{"formula": "CoSi", "sg": "P213", "case": "Re on Co's site", "xc": "RPBE", "remark": "not checked against measurements; it's magnetic in only some functionals", "formation energy relative to the most stable Re site in the extreme Co-rich limit, where a native defect has zero formation energy [eV]": 0.39, "formation energy relative to the most stable Re site in the extreme Si-rich limit, where a native defect has zero formation energy [eV]": 0.00, "formation energy relative to the most stable Re site, at the midpoint of the chemical potential range [eV]": 0.00}
{"formula": "cubic cobalt disilicide", "sg": "Fm-3m", "case": "point defect Re_{Co}", "xc": "r2SCAN", "remark": "not checked against measurements", "formation energy relative to the most stable Re site in the extreme Co-rich limit, where a native defect has zero formation energy [eV]": 1.19, "formation energy relative to the most stable Re site in the extreme Si-rich limit, where a native defect has zero formation energy [eV]": 0.17, "formation energy relative to the most stable Re site, at the midpoint of the chemical potential range [eV]": 0.64}